Task: estimate the GGA-PBEsol result for a (0 1 0)-oriented surface of IrWO₅ (space group Amm2, orthorhombic) (5.9 Å slab).
Answer: E_surf 0.97 J/m2

Task: estimate the CHGNet 0.3.0 (machine-learned potential) result for a (0 1 0)-oriented surface of PdSe₂ (space group Pa-3, cubic) (9.5 Å slab).
Answer: E_surf 0.05 J/m2

Q: What does PET-OMAD-S (machine-learned potential) give for a (0 0 1)-oriented surface of PtSn₄ (space group Ccce, orthorhombic) (9.6 Å slab)?
A: The E_surf is 0.77 J/m2.

Task: estimate the RPBE result for a (1 1 0)-oriented surface of SnSiO₄ (space group C222₁, orthorhombic) (15.3 Å slab) (remark: doubtful: it includes the strain energy of another functional's geometry).
Answer: E_surf 0.59 J/m2

Q: What does GGA-PBE give for a (0 1 0)-oriented surface of PdNiSi₂ (space group Pmc2₁, orthorhombic) (11.7 Å slab) (remark: doubtful: it includes the strain energy of another functional's geometry)?
A: The E_surf is 1.69 J/m2.

Task: estimate the GGA-PBEsol result for a (11-20)-oriented surface of Ag₂GaSn (space group P-6m2, hexagonal) (8.1 Å slab) (remark: doubtful: it includes the strain energy of another functional's geometry).
Answer: E_surf 0.59 J/m2

Task: estimate the GGA-PBEsol result for a (1 0 0)-oriented surface of Mo₃Ag₂ (space group C2/m, monoclinic) (13.6 Å slab).
Answer: E_surf 2.81 J/m2

Q: What does r²SCAN give for a (1 0 0)-oriented surface of Sc₄AlN₅ (space group C2/m, monoclinic) (9.0 Å slab) (remark: doubtful: it includes the strain energy of another functional's geometry)?
A: The E_surf is 3.79 J/m2.